WMoSSe3 [P3m1, trigonal], applied [1-100]–[11-20] shear of +4.5% / r2SCAN+rVV10 (remark: doubtful) / me* 0.57 m₀
MgCdZnS3 [P3m1, trigonal], under biaxial strain of -1.2% in the (0001) plane / r2SCAN+D3(BJ) / me* 0.21 m₀